Simulation summary

Calculations on Pt2YbB (11-20) (P6222, #180) (8.9 Å film) with PBEsol yield a specific surface energy of 1.9 J/m^2.
Calculations on a Ni-on-Fe substitution (Ni_Fe) in Ga3Co4Fe (P4/mmm, #123) (1 in 4) with r2SCAN yield a lattice parameter a of 2.838 angstrom, a c-axis length of 11.47 angstrom, an average distance from the dopant site to its 8 nearest neighbors of 2.433 angstrom and an atomic volume change ΔΩ/Ω_0 of -0.298 %.